Simulation summary

Y3Pt2Sn3 (P-62m, #189)
functional: r²SCAN
real part of the dielectric function at 633 nm: -1.9
optical dielectric constant (imaginary part, 633 nm): 18

SrIrAuGa2 (P4/nmm, #129)
functional: r²SCAN
real part of the dielectric function at 633 nm: -8.0
optical dielectric constant (imaginary part, 633 nm): 19